{"compound": "TiSi2-type titanium digermanide", "system": "(001) surface, d_slab = 11.0 Å", "method": "PBEsol", "theoretical energy gap [eV]": 0.00, "observed": "bulk TiGe2 (Fddd): band gap = 0 eV (metallic, no gap)"}
{"compound": "LiBiSeTe", "space_group": "#31", "system": "(100) surface, d_slab = 8.9 Å", "method": "LDA", "theoretical energy gap [eV]": 0.63}
{"compound": "tungsten trisulphide", "space_group": "#130", "method": "HSE06@PBE", "theoretical energy gap [eV]": 1.39}
{"compound": "ZrSn₂GeO₈", "space_group": "#82", "method": "LDA", "theoretical energy gap [eV]": 2.27}
{"compound": "c-boron nitride", "system": "(110) surface, d_slab = 7.7 Å", "method": "PBE0@PBE", "theoretical energy gap [eV]": 4.62, "observed": "bulk BN (zincblende, F-43m): band gap = 6.4 eV (300 K, indirect)"}
{"compound": "ordered PdSe₀.₅Te₀.₅", "space_group": "#187", "system": "(112̄0) surface, d_slab = 4.1 Å", "method": "LDA", "theoretical energy gap [eV]": 0.00}
{"compound": "strontium dihydride", "space_group": "#225", "system": "(111) surface, d_slab = 10.2 Å", "method": "HSE06@PBE", "theoretical energy gap [eV]": 2.60}
{"compound": "Si₂AsP₃O₁₄", "space_group": "#1", "method": "r2SCAN", "theoretical energy gap [eV]": 4.61}
{"compound": "RuRh₂CoAl₄", "space_group": "#99", "system": "(110) surface, d_slab = 6.2 Å", "method": "PBEsol", "theoretical energy gap [eV]": 0.00}
{"compound": "Al4As3Sb", "space_group": "Pmm2", "method": "HSE03", "theoretical energy gap [eV]": 1.35}
{"compound": "ordered Si₀.₅Sn₀.₅", "space_group": "#216", "method": "r2SCAN", "theoretical energy gap [eV]": 0.76}
{"compound": "ordered W₀.₅Mo₀.₅Te₂", "space_group": "#8", "system": "freestanding sheet, 2L", "method": "rev-vdW-DF2", "theoretical energy gap [eV]": 0.95}